First-principles data

RPBE//r²SCAN+rVV10 gives the ligand transfer F* + Al(C2H5)3 → C2H5* + AlF(C2H5)2, which hands C2H5 to a top Hf atom (originally bonded to 6 F) on (100) surface of HfF4 (1.52 nm² surface cell) (remark: r2SCAN+rVV10 missed its lab check on barriers; a higher saddle may lie on the way) a ΔE‡ relative to the adsorbed state of 0.13 eV, a TS energy relative to separated reactants of 0.34 eV, a barrier for the reverse step, starting from the adsorbed products of 0.51 eV and an overall barrier including desorption (largest rise from any state to a later one) of 0.50 eV.